DFT results

Compound; Space group; Functional; Bulk modulus [GPa]; experimental value
HfSnSe3; Pnma; r2SCAN+rVV10; 29; -
LiMgIrSn; F-43m; DFT (r2SCAN); 112; -
Pt4Ag7; Cm; DFT (PBEsol); 169; -
SrCu2Si2; I4/mmm; DFT (PBEsol); 95; -
MnAl2Si; P6_3/mmc; DFT (r2SCAN); 132; -
K2Cu(CO3)2; Fdd2; r2SCAN+U; 39; -
HfTiN; Cmmm; DFT (r2SCAN); 208; -
Ga4GeSb2Te; I-4; r2SCAN+rVV10; 56; -
MgIr3; Imm2; DFT (r2SCAN); 270; -
ordered ZrSn0.5Ge1.5; Pmma; DFT (r2SCAN); 110; -
Nb5CuSn3; P6_3/mcm; DFT (r2SCAN); 165; -
SrPdCuAl5; P4mm; DFT (r2SCAN); 81; -
Ir3Si; I4/mcm; DFT (PBEsol); 329; -
stannite copper zinc silicon selenide; -; DFT (r2SCAN); 72; -
CrTiTaO6; P4_2nm; DFT (r2SCAN); 234; -
Li4Sn3; Immm; DFT (r2SCAN); 37; -
HfTa2N; P4/nmm; DFT (PBEsol); 228; -
CoNiPt2; P4/mmm; DFT (r2SCAN); 226; -
CuZn2AlS4; I-4; r2SCAN+rVV10; 86; -
ordered ZnTe0.2Se0.8; I-4m2; r2SCAN+rVV10; 64; -
Ti4NbIn3; I4/mmm; r2SCAN+rVV10; 121; -
MgNi2F6; P-31m; r2SCAN+U; 109; -
Cs2TiGe3O9; P6_3/m; r2SCAN+rVV10; 76; -
zircon-type thorium germanate; -; DFT (r2SCAN); 169; bulk modulus = 186 GPa (zircon)